First-principles data

When a Ga atom (neighbours O at 1.91, 1.94, 1.94, 2.00 and 2.08 Å; nearest metal Ga at 2.84 Å; 5.34 Å from the defect) at interstitial H (charge 0; as a hydroxyl; nearest metals Ga at 2.2 Å, Ga at 2.6 Å, Ga at 2.7 Å, Ga at 2.7 Å and Ga at 2.7 Å) in amorphous Ga2O3 is calculated with DFT-r2SCAN (remark: a learned potential made the glass; this form is never the stable one in HSE06), the net s spin on the atom (in its PAW sphere) is 0.005 electrons, the net p spin on the atom (in its PAW sphere) is 0.003 electrons and the net d spin on the atom (in its PAW sphere) is 0.001 electrons.
When scission of surface-bound MoO2(CH3)I into surface-bound MoO2I and CH3 on Mo(110) is calculated with harmonic transition-state theory on optB88-vdW//rev-vdW-DF2 (remark: the same calculation in rev-vdW-DF2 missed its lab check on barriers; the barrier may be too low, as DFT didn't follow the whole path), the log10 of the forward rate constant in s⁻¹ (200 °C) is 10.0, the log10 of the forward rate constant in s⁻¹ (300 °C) is 10.5 and the log10 of the forward rate constant in s⁻¹ (400 °C) is 10.9.
When off-center B on Pt's site in Pt1 Si1 (Pnma, No. 62) is calculated with RPBE + defect scattering theory (remark: not checked against measurements; the crystal distorts easily, so it may depend on the cell; a host atom left its site as it relaxed), the residual resistivity in the dilute limit (averaged over directions) is 50.9 μΩ cm per at.%.
When a free-standing (001) slab of monoclinic (P21/c) Hf0.5Zr0.5O2 with 4 cation layers (bare, with alternating planes of hafnium and zirconium) is calculated with HSE06 on r2SCAN+rVV10 geometries (remark: not checked against measurements; the k-mesh can miss a band edge), the ionisation energy (face with the higher vacuum level) is 8.07 eV, the ionisation energy (face with the lower vacuum level) is 8.02 eV, the electron affinity (face with the higher vacuum level) is 2.98 eV, the electron affinity (face with the lower vacuum level) is 2.94 eV and the calculated band gap (counting any surface states) is 5.08 eV.
We ran RPBE//rev-vdW-DF2 on CH2CNHCH(ads) → CH2CNHC(ads) + H(ads) on the Co(0001) surface (remark: not checked against measurements) and found that its reaction energy (each species adsorbed separately) is 0.07 eV.
When P_Si–V_Si in 4H-SiC (P6_3mc, No. 186) (4H polytype, charge 0, spin 3/2, on the hexagonal site of Si and the quasi-cubic site of Si, about Cs symmetry, nucleus: Si with 4 C at 1.84 to 1.90 Å, 3.71 Å from the atom with the most spin, mean of 2 alike) is calculated with PBEsol on HSE06 geometries (remark: the isotropic part lacks core polarization), the isotropic ²⁹Si hyperfine coupling a is 7.15 MHz and the axial ²⁹Si hyperfine coupling b (A∥ = a + 2b) is -0.22 MHz.
We ran HSE06 on r2SCAN geometries on a Ga atom (bonded to 4 O; 3.83 Å from the defect) at an O vacancy (charge 0; the missing O was bonded to 3 Ga; nearest metals Ga at 1.6 Å, Ga at 1.6 Å, Ga at 2.3 Å, Ga at 3.3 Å and Ga at 3.7 Å) in amorphous oxide of Ga and Zn in the atomic ratio 5:1 (remark: such values missed their lab check; a learned potential made the glass) and found that its quadrupole coupling C_Q of ⁷¹Ga is -15.9 MHz.
We ran transition-state theory on HSE06-D3(BJ)//r2SCAN+rVV10 on the reaction [C5H7O2]* + Hf(OiPr)4 → OiPr* + [C5H7O2]Hf(OiPr)3 (Hf(OiPr)4 = tetraisopropoxohafnium) at a full inhibitor layer of acetylacetone (enol) (bound by Hacac + NH2* → C5H7O2* + NH3; 3.4 per nm²), less one molecule per cell, on amorphous Si3N4 film surface with NH2 and NH site densities of 4.3 and 4.3 nm⁻², respectively (10 Pa gas pressure, 1.16 nm² cell) (remark: not checked against measurements; crowded by its periodic images; its edge-sharing tetrahedra may be unusually reactive; one patch of a glass that a learned potential made; the slab has a lower form; with estimated vibrations) and found that its log10 of the rate constant of the reaction from the adsorbed state in s⁻¹ (250 °C) is -18.4.
When gaseous GeH(NMe2)2 (name: bis(dimethylamido)hydridogermanium) is calculated with ωB97M-V//ωB97X-D3(BJ), the Ge 4p share of the orbital emptied by vertical ionization is 36 %, the N 2p share of the orbital emptied by vertical ionization is 34 %, the Ge 4s share of the orbital emptied by vertical ionization is 13 %, the H 1s share of the orbital emptied by vertical ionization is 12 % and the root-mean-square radius of the orbital emptied by vertical ionization is 2.0 Å.
We ran DFT-r2SCAN on an H atom (neighbours Zn at 1.68 Å (which has 3 O), Ga at 1.95 Å (4 O); nearest O at 2.62 and 2.69 Å) at interstitial H (charge 0; as H on metal; nearest metals Zn at 1.7 Å, Ga at 2.0 Å, Zn at 3.3 Å, Zn at 3.7 Å and In at 3.7 Å) in underdense amorphous InGaZnO4 of density 4.75 g/cm³ (remark: a learned potential made the glass; the structure isn't a minimum in HSE06; this form is never the stable one in HSE06) and found that its isotropic ¹H hyperfine coupling is 509 MHz, its principal ¹H hyperfine value (smallest in size) is 506 MHz, its principal ¹H hyperfine value (middle in size) is 508 MHz and its principal ¹H hyperfine value (largest in size) is 512 MHz.
When the band of the symmetric C-H stretch of CH3 bonded to C (3 modes per cell) at the reacting site after the step N-H* + Hf(NEtMe)4 → N-Hf(NEtMe)3* + HNEtMe on α-cristobalite SiO2(101) with 4.9 NH2 per nm² (1.6 nm² cell) is calculated with r2SCAN+rVV10 (remark: one of several forms of this termination; the product may have lower forms), the mean length of the stretching bonds is 1.095 Å and the Cartesian force constant between the bond's two atoms (along the bond) is 29.4 eV/Å².
When a shorted capacitor of polar (Pca21) Hf0.5Zr0.5O2 (111) between Ru(0001) electrodes (6 cation planes thick, ordered alloy, hcp Ru strained to fit the film, abrupt single-domain model, polarization counted from cubic fluorite, with Al in place of all the outermost cations and 1/2 O removed for each outermost cation at its top interface, polarized away from the top interface) is calculated with RPBE on r2SCAN+rVV10 geometries (remark: the same calculation in HSE06 missed its lab check), the electron barrier (interface that the polarization points away from) is 1.74 eV, the electron barrier (interface that the polarization points toward) is 1.77 eV, the hole barrier (interface that the polarization points away from) is 2.37 eV and the hole barrier (interface that the polarization points toward) is 2.34 eV.
When polar orthorhombic (Pca21) HfO2 with La on 6.25% of the cation sites and Ta on 6.25% of the cation sites (stress-free, one SQS (Hf28La2Ta2O64), homogeneous switching, polar layers become spacers and spacers become polar) is calculated with DFT (LDA) (remark: not checked against measurements; the band's highest image may be no saddle; another path to the same state is lower), the switching barrier is 111.8 meV per formula unit.
We ran DFT-r2SCAN on an O atom (bonded to 1 In and 3 Zn; 3.45 Å from the defect) at interstitial H (charge -1; as H on metal; nearest metals Zn at 1.7 Å, Zn at 1.7 Å, Zn at 1.8 Å, Zn at 2.8 Å and In at 3.2 Å) in amorphous oxide of In and Zn in the atomic ratio 1:2 (remark: such values missed their lab check; a learned potential made the glass; it may ionize in a larger cell; usually not the lowest form at this charge) and found that its quadrupole coupling C_Q of ¹⁷O is -2.04 MHz and its field-gradient asymmetry η is 0.59.
When a surface Ru atom (bonded to 6 Al and 4 Ru, and to F of the adsorbate; level with the adsorbate-free surface's top heavy atom; one of 2 alike) beside reacted SF6 (split into F3S (on Ru), 2 × F (on Al and Ru) and F (on Al)) on bare RuAl(110) (coverage 1.00 per nm²) is calculated with PBEsol ΔSCF on r2SCAN+rVV10 geometries (remark: its lab check passed, but had no case like this; its calibration, in a metal, may not carry over; other products may be lower), the core-level Ru 3d5/2 binding energy (from the Fermi level, calibrated to one measured line) is 278.60 eV.
We ran PBE0-D3(BJ) on gaseous Ru(CH2CHCH2)2(cod) (cod: 1,5-cyclooctadiene) and found that its dipole moment is 0.20 D, its HOMO energy is -6.08 eV, its calculated HOMO-LUMO gap is 5.86 eV, its zero-point energy is 861.6 kJ/mol and its standard entropy at 298 K is 477 J/(mol K).
We ran rev-vdW-DF2 on the (CH3)3CN adlayer on the Mo/N-terminated β-Mo2N(001) surface (A = 1.08 nm²) (remark: not checked against measurements; a forced packing, past saturation) and found that its mean formation energy per adsorbate (4.6 per nm², against CH4(g), NH3(g) and H2(g)) is 2.52 eV and its mean formation energy per adsorbate (5.6 per nm², against CH4(g), NH3(g) and H2(g)) is 3.41 eV.
We ran ωB97M-V//ωB97X-D3(BJ) on anion dissociation (CHClI⁻ → CHCl + I⁻, gas phase) (remark: not checked against measurements; a ground state's spin is unsure) and found that its dissociation energy at 0 K is 0.98 eV.
When the jump of one host Ca atom into a neighboring Ca vacancy in Al2 Ca1 (Fd-3m, No. 227) (d = 3.46 Å, Δ(x, y, z) = (0.25, 0.25, 0.25) in fractional coordinates) is calculated with LAK + a wind-force scattering model (remark: the same calculation in r2SCAN missed its lab check), the electron-wind coefficient K, the wind's effective charge times the resistivity (negative if pushed along the electron flow) (current along the jump) is -38 μΩ cm.
When fcc Al(111) leads across roughly 10 Å of liquid-quenched TaN (lowest total energy among 3 small samples, order bottom to top, close-packed directions parallel, twinned leads) is calculated with DFT-r2SCAN (remark: this method missed its lab check; a learned potential made the glass; the film is partly ordered; the parted faces rebuild), the relaxed work of separation (at the weakest rigid cut) is 1.48 J/m².
We ran a collision-limit estimate on PBE0-D3(BJ) on the gas-phase reaction HfCl3Br → HfCl2Br + Cl (remark: not checked against measurements) and found that its log10 of an upper bound on the high-pressure rate constant in s⁻¹ (200 °C) is -37.8, its log10 of an upper bound on the high-pressure rate constant in s⁻¹ (300 °C) is -28.3 and its log10 of an upper bound on the high-pressure rate constant in s⁻¹ (400 °C) is -21.5.
When an inhibitor layer of 3-hexyne (bound by hexyne + H* → C6H11*) on amorphous Ta2O5 with 4.7×10¹⁴ OH/cm² (supercell area of 1.27 nm²) is calculated with HSE06-D3(BJ)//r2SCAN+rVV10 (remark: r2SCAN+rVV10 missed its lab check on layers' densities and losses; one patch of a glass that a learned potential made; the slab has a lower form; this layer may not form), the saturation coverage (until sites run out or further molecules gain over 0.6 eV less than the first) is 3.1 molecules per nm².
We ran BEEF-vdW on rev-vdW-DF2 geometries on an ordered monolayer of the phosphonic acid C4H11O3P (R-PO(OH)2 → RPO3* + H2, R = butyl) on bare Cu(111) surface (remark: not checked against measurements; a small difference, which magnifies errors) and found that its reaction energy per added molecule (on going from 3.64 to 4.55 per nm², negative if favourable) is -2.1 eV.
When gaseous AlCl(NiPr2)⁻ (singlet, anion of: chloro(diisopropylamido)aluminium) is calculated with ωB97X-D3(BJ), the Al-Cl distance is 2.318 Å, the Al-N distance is 1.874 Å and the Cl-Al-N angle is 103 degrees.